First-principles data

1. monoclinic HfNi<sub>2</sub>B<sub>2</sub> in C2/c, #15: r²SCAN G-modulus 117 GPa, elastic modulus (E) 300 GPa
2. NaZn2InTe4 in I-42m: HSEsol magnetic moment per atom 0.00 μ_B/atom
3. tetragonal Fe<sub>4</sub>RhSi(103) in P4/mmm, #123: r²SCAN surface energy 2.24 J m-2
4. monoclinic Ba<sub>6</sub>Y<sub>2</sub>Ga<sub>4</sub>O<sub>15</sub> in P2/c, #13: HSE06 with spin-orbit coupling where it matters, at 300 K conduction-band DOS effective mass from HSE06 0.45 mₑ